First-principles data

Crystal	Case	Functional	Remark	O 1s XPS binding energy shift (initial-state approximation) referenced to the mean of all O sites in the defect-free film [eV]	Initial-state O 1s core-level shift (CLS) from the same atom's binding energy in the pristine structure [eV]
non-crystalline In–Ga–Zn oxide with [In]:[Ga]:[Zn] = 4:2:3	O atom (bonded to 2 In and 2 Zn; 3.70 Å from the defect) at an O vacancy holding two H (charge 0; as two H on metals; the missing O was bonded to 3 In and 1 Zn; nearest metals Zn at 2.1 Å, In at 2.2 Å, In at 2.3 Å, In at 2.5 Å and Zn at 3.1 Å)	r2SCAN	not checked against measurements; a learned potential made the glass; with the core hole its sign may differ	-0.37	0.14